Computed values

AlB₃N₃Sb (space group R3m), on the lattice of AlB3N3As; r2SCAN meta-GGA (remark: without LO-TO splitting); ω_max(Γ): 1284 cm⁻¹